Computed values

1. baddeleyite-type HfO2, complex of a Ca-on-Hf substitution and a N-on-O substitution (Ca_Hf–N_O), charge +1, spin 1, on the O site with 3 Hf at a mean 2.08 Å, about C1 symmetry, nucleus: O with 4 Hf at 2.13 to 2.28 Å, 2.54 Å from the atom with the most spin: HSE06 ¹⁷O isotropic hyperfine coupling constant -2.42 MHz, anisotropic ¹⁷O hyperfine coupling constant b (A∥ = a + 2b) -1.76 MHz, ¹⁷O quadrupolar coupling constant CQ -1.10 MHz, η 0.36, integrated spin magnetization in the atom's Voronoi volume 0.019 electrons, site-projected net spin of s character (PAW sphere) 0.001 electrons